DFT results

When hexagonal OZr is calculated with LDA (VWN), the density of states within about 0.2 eV of the Fermi energy is 0.058 states/eV per atom.
We ran HSE06 on H2HfTe (R3m, no. 160) and found that its V/N is 14 Å³/atom.
We ran r²SCAN on chalcopyrite-ordered GaSb0.5As0.5 and found that its mass per unit volume is 5.442 g/cm3, its mean NN distance is 2.514 angstrom, its lattice parameter a is 5.905 angstrom, its cell length c is 11.77 angstrom and its ⟨dNN⟩ (As site, 4-fold coordination) is 2.472 angstrom.
We ran r²SCAN+D3(BJ) on Al2Se5Zn2 (P-3m1, no. 164) and found that its average electron effective mass is 0.30 m₀.
We ran r²SCAN+rVV10 on SnTe2Zn (P3m1, no. 156) and found that its calculated minimum direct energy gap is 0.558 eV.
When Ge2Ni (Fm-3m, no. 225) is calculated with PBEsol, the density of states within about 0.2 eV of the Fermi energy is 0.366 states/eV per atom, the mean carrier speed at the Fermi energy is 7.948 10⁵ m/s, the G_VRH is 35.02 GPa, the Hill Young's modulus EH is 96.04 GPa, the C11 is 168.0 GPa and the C12 is 102.3 GPa.
When AlCu2Rh (I4/mmm, no. 139) is calculated with PBEsol, the density of states within about 0.2 eV of the Fermi energy is 0.491 states/eV per atom, the mean carrier speed at the Fermi energy is 5.636 10⁵ m/s, the G_VRH is 46.42 GPa, the Hill Young's modulus EH is 128.2 GPa, the C11 is 207.9 GPa and the C12 is 188.8 GPa.
We ran PBEsol on Ba3Se5Ti (I4/mcm, no. 140) and found that its K0 is 38 GPa.
We ran HSE06 on CuIrLaZn (R3m, no. 160) and found that its lowest zone-center optical phonon frequency (negative if imaginary) is 70.41 cm^-1.
We ran HSE06+BSE on BeS (P-3m1) (-2% biaxial strain in the (0001) plane) and found that its electron–hole binding energy of the lowest direct excitonic state is 0.576 eV, its lowest optically allowed excitonic transition energy is 5.545 eV and its 589 nm refractive index with excitonic contributions included is 2.341.
We ran rSCAN on AuZnZr2 (P4mm, no. 99) and found that its density of states within about 0.2 eV of the Fermi energy is 0.356 states/eV per atom and its mean carrier speed at the Fermi energy is 5.128 10⁵ m/s.
When Ba2SSe3SnSr (Pm, no. 6) is calculated with r²SCAN, the V/N is 32 Å³/atom.
We ran r²SCAN on In2Te (R-3m, no. 166) (remark: without LO-TO splitting) and found that its maximum zone-center phonon frequency (no LO-TO splitting) is 123 cm^-1.
We ran rVV10 on AuTe2Y (R3m, no. 160) (fixed AgYTe2 cell) and found that its density of states within about 0.2 eV of the Fermi energy is 0.092 states/eV per atom.
When AlAs2BiIn2 (Cm, no. 8) is calculated with PBEsol0 (remark: doubtful: the run may have ended in a false, metastable or unconverged electronic or spin state), the calculated minimum direct energy gap is 0.221 eV.
We ran r²SCAN+rVV10+SOC on ordered Hf0.25Ti0.75P (Pm-3m, no. 221) (fixed HfZr3P4 cell) and found that its calculated band gap Eg is 0.0 eV.
We ran PET-MAD-S 1.6+D3(BJ) (machine-learned potential) on BSi2P (I-42d) (+1.2% uniaxial strain along [100]) and found that its energy relative to the unstrained structure is 1.140 meV per atom and its σ_uniaxial (tensile > 0) is 1.992 GPa.
When Ir4P4STe3 (R3, no. 146) (biaxial ε∥ = -3%, (0001) plane) is calculated with MACE-MPA-0 (machine-learned potential), the energy relative to the unstrained structure is 32.94 meV per atom and the half-trace of the in-plane stress tensor (compression negative) is -10.14 GPa.
When Sr2Lu2Cu2SeS5 (Cm) is calculated with PBEsol, the harmonic mean of the directional hole effective masses is 0.508 m₀, the G_VRH is 35.20 GPa, the Hill Young's modulus EH is 89.04 GPa, the maximum zone-centre vibrational frequency of the computational cell is 302.6 cm^-1, the excess enthalpy over a mechanical mixture of Cmcm SrLuCuSe3 and Cmcm SrLuCuS3 is -2.916 meV per atom and the Poisson's ratio νH in the Hill approximation is 0.265.
We ran HSE06 on BaAu2Bi2 (P21/m) (on the lattice of BaAu2Sb2) and found that its density of states within about 0.2 eV of the Fermi energy is 0.286 states/eV per atom.
When C15 TaV2 (Fd-3m, no. 227) (biaxial ε∥ = -1.6%, (111) plane) is calculated with HSE06, the calculated band gap Eg is 0.0 eV. In the lab, unstrained TaV2 (C-15, Fd-3m) shows a band gap of 0 eV (a metal, no gap).
We ran PBEsol+DMFT on ZrNiCuAl (F-43m) (-0.75% biaxial strain in the (001) plane) and found that its maximum dynamically screened moment of a d shell in the paramagnetic state is 0.064 Bohr magnetons, its largest instantaneous d-shell moment m_inst is 1.006 Bohr magnetons and its quasiparticle mass enhancement is 1.126.
When B-O5Ta2 (biaxial ε∥ = -1.5%, (001) plane) is calculated with r²SCAN, the lowest zone-center optical phonon frequency (negative if imaginary) is 83.60 cm^-1, the mean electronic dielectric constant ε∞ is 5.121 and the static refractive index n(0) averaged over directions is 2.263. Experiment gives unstrained O5Ta2 (phase not stated) an electronic permittivity of 4.84 (refractive index squared) and a refractive index of 2.27 (at 488 nm).
We ran OFR2 on Al2VZr (I4/mmm, no. 139) (fixed TiVAl2 cell) and found that its calculated band gap Eg is 0.0 eV.